Calculated properties

| compound | symmetry | theory | mean Au-site bond distance (CN = 6) [Å] |
|---|---|---|---|
| Zn2Au2F7 | C2/m | DFT (PBEsol) | 2.500 |